Calculated properties

According to r2SCAN-D4/SMD//B3LYP-D4, Ge–H bond cleavage in the germanium cluster model GeH(GeH3)2-H by NH2O⁻ in aqueous solution (3 additional explicit water molecules, 1 M etchant, associative mechanism) (remark: this method missed its lab check; the change with temperature is unreliable; ωB97M-V's barriers for Ge and SiGe are far above those from measured etch rates) has a log10(k_Eyring/s⁻¹) per bond at 80 °C with 1 mol/L etchant of -4.5. According to r2SCAN-D4/SMD//B3LYP-D4, the aqueous cleavage of the Si-O bond of Si(OH)3-OB(OH)2 (a cluster model of borosilicate glass) by F⁻ with NH4⁺ (3 further explicit waters, etchant at 1 mol/L, its parts already together, associative path) (remark: this method missed its lab check; the change with temperature is unreliable) has a common logarithm of the transition-state theory (TST) rate per bond per second with 1 molar pre-associated etchant at 80 °C of 4.7. According to r2SCAN-D4/SMD//B3LYP-D4, the aqueous oxidation of the Ge-Ge bond of Ge(OH)2F-GeH3 (a cluster model of germanium) by H2O2 (3 further explicit waters, etchant at 1 mol/L, multistep oxidation) (remark: this method missed its lab check; the change with temperature is unreliable; ωB97M-V's barriers for Ge and SiGe are far above those from measured etch rates) has a log10(k_Eyring/s⁻¹) per bond at 80 °C with 1 mol/L etchant of 2.3. According to r2SCAN-D4/SMD//B3LYP-D4, the aqueous cleavage of the Zr-O bond of Zr(OH)F2-OZr(OH)3 (a cluster model of ZrO2) by HF with H3O⁺ (3 further explicit waters, etchant at 1 mol/L, its parts already together, a path on which the metal first binds the new group) (remark: this method missed its lab check; the change with temperature is unreliable; the metal has fewer neighbors than in many solids, so may react far more easily than its film; the metal may hold too few waters; ωB97M-V's barriers on metals are below measured ones; forms with a further bridge, which can be much lower, were left out) has a common logarithm of the transition-state theory (TST) rate per bond per second with 1 molar pre-associated etchant at 80 °C of 4.9. At the LC-ωPBE-D3(BJ)/SMD//B3LYP-D4 level, Zr-O bond scission in ZrF3-OSi(OH)3 (Zr silicate cluster model) by aqueous HF in the presence of H3O⁺ (with 3 extra waters treated explicitly, 1 mol L⁻¹ preassembled etchant, metal first coordinates the incoming group) (remark: this method missed its lab check; the change with temperature is unreliable; the metal has fewer neighbors than in many solids, so may react far more easily than its film; the metal may hold too few waters; ωB97M-V's barriers on metals are below measured ones; forms with a further bridge, which can be much lower, were left out) shows a common logarithm of the transition-state theory (TST) rate per bond per second with 1 molar pre-associated etchant at 80 °C of 7.6. According to LC-ωPBE-D3(BJ)/SMD//B3LYP-D4, the aqueous cleavage of the Si-Si bond of Si(SiH3)3-SiH3 (a cluster model of silicon) by NH2O⁻ (3 further explicit waters, etchant at 1 mol/L, associative path) (remark: this method missed its lab check; the change with temperature is unreliable) has a log10(k_Eyring/s⁻¹) per bond at 80 °C with 1 mol/L etchant of -4.4. At the ωB97M-V/C-PCM//B3LYP-D4 level, the breaking of the Si-O bond in a cluster model of SiO2, SiF3-OSi(OH)3, by H3PO4 with H3O⁺ participation in the aqueous phase (3 extra explicit H2O, [preassociated etchant] = 1 M, associative mechanism) (remark: this method missed its lab check) shows a common logarithm of the transition-state theory (TST) rate per bond per second with 1 molar pre-associated etchant at 25 °C of 0.8. According to LC-ωPBE-D3(BJ)/SMD//B3LYP-D4, the splitting of the Si–H bond of the silicon-mimicking cluster Si(SiH3)2(OH)-H by a water molecule with NH3 assisting in aqueous media (3 additional explicit water molecules, 1 M etchant, associative mechanism) (remark: this method missed its lab check; the change with temperature is unreliable; rough, as its top isn't a saddle) has a log10(k_Eyring/s⁻¹) per bond at 80 °C with 1 mol/L etchant of 0.4. At the PBE0-D3(BJ)/SMD//B3LYP-D4 level, the oxidation of the Ge–Si bond in SiGe (modeled by the cluster Ge(OH)3-SiH3) by H2O2 combined with HF in aqueous solution (microsolvated by 3 additional waters, 1 M etchant with its components preassociated, oxidation via a stepwise route) (remark: this method missed its lab check; the change with temperature is unreliable; ωB97M-V's barriers for Ge and SiGe are far above those from measured etch rates) shows a common logarithm of the transition-state theory (TST) rate per bond per second with 1 molar pre-associated etchant at 80 °C of 2.9. At the ωB97M-V/C-PCM//B3LYP-D4 level, the aqueous cleavage of the In-P bond of In(OH)2(H2O)-PH2 (a cluster model of InP) by OH⁻ (1 further explicit water, etchant at 1 mol/L, hydrolysis) (remark: this method missed its lab check; the change with temperature is unreliable; the metal has fewer neighbors than in many solids, so may react far more easily than its film; the metal may hold too few waters; with so few waters the barrier may be far off; ωB97M-V's barriers on metals are below measured ones) shows a log10(k_Eyring/s⁻¹) per bond at 80 °C with 1 mol/L etchant of -3.5. According to r2SCAN-D4/SMD//B3LYP-D4, the aqueous cleavage of the Ge-Ge bond of GeH2(GeH3)-GeH3 (a cluster model of germanium) by OH⁻ (1 further explicit water, etchant at 1 mol/L, direct path with no adduct) (remark: this method missed its lab check; the change with temperature is unreliable; with so few waters the barrier may be far off; ωB97M-V's barriers for Ge and SiGe are far above those from measured etch rates) has a log10(k_Eyring/s⁻¹) per bond at 80 °C with 1 mol/L etchant of 0.7. According to r2SCAN-D4/SMD//B3LYP-D4, the aqueous oxidation of the Ge-H bond of Ge(GeH3)3-H (a cluster model of germanium) by ClO⁻ (3 further explicit waters, etchant at 1 mol/L, one-step oxidation) (remark: this method missed its lab check; the change with temperature is unreliable; B3LYP-D4 and ωB97M-V disagree, so the saddle may be misplaced; only the oxidant's O transfer was searched, and its Cl transfer may be much faster; ωB97M-V's barriers for Ge and SiGe are far above those from measured etch rates) has a log10(k_Eyring/s⁻¹) per bond at 80 °C with 1 mol/L etchant of 2.9. At the ωB97M-V/C-PCM//B3LYP-D4 level, the aqueous oxidation of the Si-H bond of Si(SiH3)2F-H (a cluster model of silicon) by H2O2 with F⁻ (microsolvated by 3 additional waters, 1 M etchant with its components preassociated, oxidation via a stepwise route) (remark: this method missed its lab check; the change with temperature is unreliable) shows a common logarithm of the transition-state theory (TST) rate per bond per second with 1 molar pre-associated etchant at 80 °C of 0.2. At the PBE0-D3(BJ)/SMD//B3LYP-D4 level, the aqueous cleavage of the Si-C bond of SiF3-CH2SiH3 (a cluster model of SiC or SiCO) by water (helped by ethylenediamine) (3 additional explicit water molecules, 1 M etchant, associative mechanism) (remark: this method missed its lab check; the change with temperature is unreliable) shows a log10(k_Eyring/s⁻¹) per bond at 80 °C with 1 mol/L etchant of -7.0. At the PBE0-D3(BJ)/SMD//B3LYP-D4 level, H3PO4-mediated hydrolytic scission of the Si–O bond in aqueous SiF3-OTi(OH)3 (a molecular model of titanium silicate) (3 additional explicit water molecules, 1 M etchant, associative mechanism) (remark: this method missed its lab check; the change with temperature is unreliable; the metal has fewer neighbors than in many solids, so may react far more easily than its film; the metal may hold too few waters; forms with a further bridge, which can be much lower, were left out) shows a log10(k_Eyring/s⁻¹) per bond at 80 °C with 1 mol/L etchant of 3.1 and a log10(k_Eyring/s⁻¹) per bond at 160 °C with 1 mol/L etchant of 2.5. According to LC-ωPBE-D3(BJ)/SMD//B3LYP-D4, Si–Si oxidation by ClO⁻(aq) in silicon modeled as the SiH(SiH3)(OH)-SiH3 cluster (3 additional explicit water molecules, 1 M etchant, single-step oxidation) (remark: this method missed its lab check; the change with temperature is unreliable; only the oxidant's O transfer was searched, and its Cl transfer may be much faster) has a log10(k_Eyring/s⁻¹) per bond at 80 °C with 1 mol/L etchant of 4.6. At the LC-ωPBE-D3(BJ)/SMD//B3LYP-D4 level, Ge–O bond cleavage in Ge(OH)3-OGe(OH)3 (a cluster model of GeO2) by H3PO4 in aqueous solution (4 additional explicit water molecules, 1 M etchant, associative mechanism) (remark: this method missed its lab check; the change with temperature is unreliable) shows a log10(k_Eyring/s⁻¹) per bond at 80 °C with 1 mol/L etchant of 5.5 and a log10(k_Eyring/s⁻¹) per bond at 160 °C with 1 mol/L etchant of 4.5. At the LC-ωPBE-D3(BJ)/SMD//B3LYP-D4 level, HF2⁻-mediated Si–N bond breaking in the Si(NH2)2(OH)-NHSiH3 cluster model of silicon nitride in water (4 additional explicit water molecules, 1 M etchant, associative mechanism) (remark: this method missed its lab check; the change with temperature is unreliable; probably overstates the barrier, as another protonated group would leave first; ωB97M-V's Si-N barriers are far below those from measured etch rates) shows a log10(k_Eyring/s⁻¹) per bond at 80 °C with 1 mol/L etchant of 2.8. According to PBE0-D3(BJ)/SMD//B3LYP-D4, the InCl2(H2O)-SbH2 + H2O2 reaction in water (In–Sb bond oxidation, cluster model of InSb) (1 M etchant, +3 explicit H2O, multi-step oxidation) (remark: this method missed its lab check; the change with temperature is unreliable; the metal has fewer neighbors than in many solids, so may react far more easily than its film; the metal may hold too few waters; ωB97M-V's barriers on metals are below measured ones) has a log10(k_Eyring/s⁻¹) per bond at 80 °C with 1 mol/L etchant of -4.8. According to PBE0-D3(BJ)/SMD//B3LYP-D4, the aqueous cleavage of the Si-O bond of Si(C(CH3)3)(CH3)2-OSiH3 (a cluster model of a silylated oxide or low-k film) by F⁻ (3 additional explicit water molecules, 1 M etchant, associative mechanism) (remark: this method missed its lab check; the change with temperature is unreliable) has a log10(k_Eyring/s⁻¹) per bond at 80 °C with 1 mol/L etchant of -6.1. At the ωB97M-V/C-PCM//B3LYP-D4 level, Si–N bond cleavage in Si(CH3)(NH2)2-NHSiH3 (a cluster model of SiCN) by aqueous F⁻ in the presence of NH4⁺ (3 extra explicit H2O, [preassociated etchant] = 1 M, associative mechanism) (remark: this method missed its lab check; the change with temperature is unreliable; probably overstates the barrier, as another protonated group would leave first; ωB97M-V's Si-N barriers are far below those from measured etch rates) shows a common logarithm of the transition-state theory (TST) rate per bond per second with 1 molar pre-associated etchant at 80 °C of 1.6. At the LC-ωPBE-D3(BJ)/SMD//B3LYP-D4 level, Si–Si oxidation by HO2⁻(aq) in silicon modeled as the SiF3-SiH2SiH3 cluster (1 M etchant, +3 explicit H2O, multi-step oxidation) (remark: this method missed its lab check; the change with temperature is unreliable; another path, with a much lower barrier, may be taken instead) shows a log10(k_Eyring/s⁻¹) per bond at 80 °C with 1 mol/L etchant of 2.5. At the ωB97M-V/C-PCM//B3LYP-D4 level, the wet-etch step in which aqueous OH⁻ breaks the Zn-S bond of the ZnS cluster model Zn(OH)(H2O)2-SH (microsolvated by 3 additional H2O, c(etchant) = 1 mol/L, bond hydrolysis) (remark: this method missed its lab check; the change with temperature is unreliable; the metal has fewer neighbors than in many solids, so may react far more easily than its film; the metal may hold too few waters; ωB97M-V's barriers on metals are below measured ones) shows a log10(k_Eyring/s⁻¹) per bond at 80 °C with 1 mol/L etchant of 3.1. According to LC-ωPBE-D3(BJ)/SMD//B3LYP-D4, Si-Si bond oxidation by H2O2 in water (silicon cluster model Si(OH)3-SiH2SiH3) (1 M etchant, +3 explicit H2O, multi-step oxidation) (remark: this method missed its lab check; the change with temperature is unreliable) has a log10(k_Eyring/s⁻¹) per bond at 80 °C with 1 mol/L etchant of -8.2.